r2SCAN with HSE06 band edges predicts that a hydrogen interstitial defect in ordered BeTe$_{0.6}$Se$_{0.4}$ (I$\bar{4}$m2, No. 119) (optimal growth conditions for forming the defect) has a formation energy E$_{f}$ of the defect with charge +1 for a Fermi level at the top of the valence band of 1.46 eV and a formation energy E$_{f}$ of the defect with charge -1 for a Fermi level at the top of the valence band of 3.21 eV.